Simulation summary

formula; space group; functional; magnetic moment [μB per atom]
Ir3CaB2; P6/mmm; r2SCAN meta-GGA; 0.00
Ag3Cs3I2Br4; I-4m2; r²SCAN+rVV10; 0.00
Pa9Sc; P4/nmm; r2SCAN meta-GGA; 0.00
NiCo3B4; Pm; r2SCAN meta-GGA; 0.00